At the GGA-PBEsol level, Ba3Sc4O9 (R-3, No. 148) (remark: doubtful: two programs disagree under PBEsol) shows a directionally averaged hole effective mass (harmonic mean) of 1.213 m0.
At the GGA-PBEsol level, Hf2Pt2GeSn (R3m, No. 160) shows a directionally averaged hole effective mass (harmonic mean) of 0.393 m0, a shear modulus (VRH average) of 67.48 GPa, a VRH Young's modulus of 177.2 GPa, a stiffness matrix element C11 of 255.6 GPa and a stiffness matrix element C12 of 113.3 GPa.
At the GGA-PBEsol level, LuInV2O8 (I-4) (remark: doubtful) shows a directionally averaged hole effective mass (harmonic mean) of 2.339 m0.
At the LDA level, Rb2KNa3F6 (C2) (remark: doubtful) shows a directionally averaged hole effective mass (harmonic mean) of 2.648 m0.
According to HSE, Mg2AlNO2 (Cmc21, No. 36) (remark: doubtful) has a directionally averaged hole effective mass (harmonic mean) of 4.551 m0.
According to GGA-PBEsol, Rb2KI3 (P-3m1, No. 164) has a directionally averaged hole effective mass (harmonic mean) of 1.035 m0, a shear modulus (VRH average) of 5.52 GPa, a VRH Young's modulus of 14.25 GPa, a stiffness matrix element C11 of 18.43 GPa and a stiffness matrix element C12 of 6.27 GPa.
At the mTASK level, ZnHgSn2O6 (R3, No. 146) shows a directionally averaged hole effective mass (harmonic mean) of 1.512 m0.
At the GFN1-xTB (tight binding) level, ZrSi4C5 (I-4, No. 82) (remark: doubtful) shows a directionally averaged hole effective mass (harmonic mean) of 4.486 m0.
At the PBEsol+D3(BJ) level, Ca2SnP2 (Cmc21, No. 36) shows a directionally averaged hole effective mass (harmonic mean) of 0.501 m0.
According to r²SCAN, strontium gallate (Pnma, No. 62) has a directionally averaged hole effective mass (harmonic mean) of 1.407 m0.
According to r²SCAN, MoSnO4 (P213, No. 198) has a directionally averaged hole effective mass (harmonic mean) of 2.877 m0.
According to LDA, In3Y2SbTe6 (Cm, No. 8) (remark: doubtful: the gap is so narrow that the bands may be inverted) has a directionally averaged hole effective mass (harmonic mean) of 0.283 m0.
According to r²SCAN, Cu2ScGaSe4 (I-42m, No. 121) has a directionally averaged hole effective mass (harmonic mean) of 0.913 m0.
According to r²SCAN+SOC, RbKBaSnI6 (R3, No. 146) has a directionally averaged hole effective mass (harmonic mean) of 1.247 m0 and an enthalpy of mixing ΔH_mix from the R3 end members K2BaSnI6 and Rb2BaSnI6 of 1.681 meV atom⁻¹.
According to MS0, CuInSiS4 (I-4, No. 82) (remark: doubtful) has a directionally averaged hole effective mass (harmonic mean) of 1.420 m0.
According to r²SCAN, ZnInPS (R3m) has a directionally averaged hole effective mass (harmonic mean) of 0.252 m0.
At the GGA-PBEsol level, Mg2Ga2O5 (R3m) (remark: doubtful) shows a directionally averaged hole effective mass (harmonic mean) of 3.026 m0.
According to r²SCAN, K2Bi2O2SSe (P4mm, No. 99) has a directionally averaged hole effective mass (harmonic mean) of 1.062 m0.
At the GGA-PBEsol level, SnSiSe4 (I-4, No. 82) (remark: doubtful) shows a directionally averaged hole effective mass (harmonic mean) of 0.550 m0.
At the MGGAC level, Ga4P2AsSb (P-4m2, No. 115) shows a directionally averaged hole effective mass (harmonic mean) of 0.231 m0.
At the GGA-PBEsol level, CsO2Cl (C2/c) shows a directionally averaged hole effective mass (harmonic mean) of 3.299 m0.
According to r²SCAN, Cu2CdGeS2Te2 (Fmm2, No. 42) (remark: doubtful: the gap is so narrow that the bands may be inverted) has a directionally averaged hole effective mass (harmonic mean) of 0.216 m0.
According to GGA-PBEsol, InGa5BN7 (R3m, No. 160) has a directionally averaged hole effective mass (harmonic mean) of 0.535 m0.
At the SOGGA11 level, Hf3TiRh4As4 (P-43m, No. 215) shows a directionally averaged hole effective mass (harmonic mean) of 0.313 m0, a shear modulus (VRH average) of 60.91 GPa, a VRH Young's modulus of 161.8 GPa, a Γ-point frequency of the computational cell's topmost phonon branch of 254.7 1/cm, an enthalpy of mixing ΔH_mix from the F-43m end members TiRhAs and HfRhAs of 5.901 meV atom⁻¹ and a Poisson's ratio from the Hill-averaged bulk and shear moduli of 0.328.